First-principles data

## La2Y3LuO9 [P3m1], neutral vacant Y site (site 2 of 3), 45-atom supercell
DFT-r2SCAN results
mean outward shift of the defect site's first shell of neighbours: 0.285 Å
largest shift of a host atom: 0.872 Å

## Al5PAs2Sb2 [R3m], neutral Sb-on-As antisite (site 1 of 2), 70-atom cell
DFT-r2SCAN results
mean outward shift of the defect site's first shell of neighbours: 0.148 Å
largest shift of a host atom: 0.165 Å

## TiCo2NiSi5 [P3m1], neutral vacant Ni site, 36-atom supercell
DFT-r2SCAN results
mean outward shift of the defect site's first shell of neighbours: -0.035 Å
largest shift of a host atom: 0.224 Å

## Ir3PtNi4Si8 [Pm], neutral Ni vacancy (site 4 of 4), 32-atom cell
DFT-r2SCAN results
mean outward shift of the defect site's first shell of neighbours: -0.058 Å
largest shift of a host atom: 0.173 Å

## MnAu2Ga [Pmmm], neutral Ga-on-Mn antisite, 32-atom cell
DFT-r2SCAN results
mean outward shift of the defect site's first shell of neighbours: 0.016 Å
largest shift of a host atom: 0.090 Å

## InAl5N3As3 [Cm], neutral N vacancy (next to 4 Al), 36-atom cell
DFT-r2SCAN results
mean outward shift of the defect site's first shell of neighbours: 0.373 Å
largest shift of a host atom: 1.409 Å

## ScIr2NiB [P4/mmm], neutral vacant B site, 30-atom supercell
DFT-r2SCAN results
mean outward shift of the defect site's first shell of neighbours: -0.107 Å
largest shift of a host atom: 0.229 Å

## In3Ga5Se5S3 [P3m1], neutral vacant Se site (site 1 of 5), 64-atom supercell
r2SCAN+D3(BJ) results
mean outward shift of the defect site's first shell of neighbours: -0.146 Å
largest shift of a host atom: 0.148 Å

## HfFe2Al [P4/mmm], neutral vacant Hf site, 32-atom supercell
DFT-r2SCAN results
mean outward shift of the defect site's first shell of neighbours: -0.340 Å
largest shift of a host atom: 0.341 Å

## RhPtPdSn [Pmmm], neutral antisite Sn on the Rh sublattice, 32-atom supercell
DFT-r2SCAN results
mean outward shift of the defect site's first shell of neighbours: 0.025 Å
largest shift of a host atom: 0.182 Å

## LaCu10In [Pmmm], neutral vacant Cu site (site 5 of 5), 24-atom supercell
DFT-r2SCAN results
mean outward shift of the defect site's first shell of neighbours: -0.028 Å
largest shift of a host atom: 0.352 Å

## ordered FeGa0.5Al0.5 [Fm-3m], neutral antisite Al on the Ga sublattice, 32-atom supercell
DFT-PBEsol results
mean outward shift of the defect site's first shell of neighbours: 0.022 Å
largest shift of a host atom: 0.040 Å

## MgZnAl4O8 [R3m], neutral Zn vacancy, 56-atom cell
DFT-r2SCAN results
mean outward shift of the defect site's first shell of neighbours: 0.054 Å
largest shift of a host atom: 0.094 Å

## SrCaMnO4 [I4mm], neutral antisite Ca on the Mn sublattice, 28-atom supercell
DFT-r2SCAN results
mean outward shift of the defect site's first shell of neighbours: 0.197 Å
largest shift of a host atom: 0.384 Å

## Y6GaSn2 [P-62m], neutral Sn vacancy, 27-atom cell
DFT-r2SCAN results
mean outward shift of the defect site's first shell of neighbours: 0.047 Å
largest shift of a host atom: 0.184 Å

## Sn5TeSe5 [P-1], neutral vacant Sn site (site 1 of 3), 33-atom supercell
DFT-r2SCAN results
mean outward shift of the defect site's first shell of neighbours: 0.026 Å
largest shift of a host atom: 0.241 Å

## CaGeN [P4/nmm], neutral vacant Ge site, 24-atom supercell
DFT-r2SCAN results
mean outward shift of the defect site's first shell of neighbours: 0.247 Å
largest shift of a host atom: 0.247 Å

## Al6PAs5 [Cm], neutral Al vacancy (site 3 of 4), 36-atom cell
DFT-PBEsol results
mean outward shift of the defect site's first shell of neighbours: -0.152 Å
largest shift of a host atom: 0.305 Å

## TiMn2Al [P4/mmm], neutral antisite Ti on the Al sublattice, 32-atom supercell
DFT-r2SCAN results
remark: doubtful
mean outward shift of the defect site's first shell of neighbours: 0.004 Å
largest shift of a host atom: 0.076 Å

## Y3PdIn5 [P31m], neutral antisite Y on the In sublattice (9-fold site), 27-atom supercell
DFT-r2SCAN results
mean outward shift of the defect site's first shell of neighbours: 0.068 Å
largest shift of a host atom: 0.099 Å

## Hf2Ga2Al [P4/mbm], neutral vacant Al site, 40-atom supercell
DFT-r2SCAN results
mean outward shift of the defect site's first shell of neighbours: -0.141 Å
largest shift of a host atom: 0.142 Å

## LaCu4In [F-43m], neutral vacant La site, 24-atom supercell
DFT-r2SCAN results
mean outward shift of the defect site's first shell of neighbours: -0.144 Å
largest shift of a host atom: 0.468 Å

## TaNbW2C3 [R3m], neutral vacant Ta site, 28-atom supercell
DFT-r2SCAN results
mean outward shift of the defect site's first shell of neighbours: 0.021 Å
largest shift of a host atom: 0.082 Å

## PbGaBO4 [Pnma], neutral vacant Ga site, 28-atom supercell
DFT-r2SCAN results
mean outward shift of the defect site's first shell of neighbours: 0.090 Å
largest shift of a host atom: 0.424 Å